Calculated properties

monoclinic Ti2CoIrSb2 [Pm]
functional: r2SCAN meta-GGA
titanium 3d occupation number per atom: 2.9
occupied Ti 3d band center relative to the valence band maximum: -1.74 eV
cobalt 3d occupation number per atom: 8.1
occupied Co 3d band center relative to the valence band maximum: -1.55 eV
iridium 5d occupation number per atom: 8.1
occupied Ir 5d band center relative to the valence band maximum: -3.08 eV

trigonal NiInGaF6 [P312]
functional: r2SCAN+U
nickel 3d occupation number per atom: 8.1
occupied Ni 3d band center relative to the valence band maximum: -3.18 eV
indium 5s occupation number per atom: 1.9
occupied In 5s band center relative to the valence band maximum: -0.90 eV
indium 5p occupation number per atom: 0.3
occupied In 5p band center relative to the valence band maximum: -4.55 eV

orthorhombic Y3CmV4O16 [C222]
functional: r2SCAN meta-GGA
yttrium 4d occupation number per atom: 1.1
occupied Y 4d band center relative to the valence band maximum: -3.33 eV
per-atom curium 6d orbital population (occupied states): 1.1
center of gravity of occupied Cm 6d states relative to the valence band edge Ev: -3.37 eV
per-atom curium 5f orbital population (occupied states): 7.1
center of gravity of occupied Cm 5f states relative to the valence band edge Ev: -0.41 eV

monoclinic Ba2CeThP4 [P2/m]
functional: r2SCAN+rVV10
thorium 5f occupation number per atom: 0.5
occupied Th 5f band center relative to the valence band maximum: -0.72 eV
phosphorus 3p occupation number per atom: 4.1
occupied P 3p band center relative to the valence band maximum: -1.14 eV